First-principles data

[PBEsol on r²SCAN+rVV10 geometries] free-standing (101) slab of monoclinic (P21/c) Hf0.5Zr0.5O2 with 8 cation layers, layered Hf/Zr ordering, 3 adsorbed H2O per face, 41 Å² surface cell (remark: the same calculation in r2SCAN+rVV10 missed its lab check): surface energy (mean of both faces, relative to the crystal and free H2O at 0 K) = -0.04 J/m2, energy change from the bare film (per H2O taken up, negative if favorable) = -1.464 eV